Q: What does PBE0 give for a defect pair of a Si-on-Hf substitution and a Lu-on-Hf substitution in monoclinic hafnium(IV) oxide in P2_1/c (remark: the host may rearrange around Lu_Hf–Si_Hf(+1))?
A: The binding energy (positive means attraction) for Lu(Hf) (q = 0) + Si(Hf) (q = +1) ⇌ (Lu(Hf)-Si(Hf)) (q = +1) is 0.61 eV.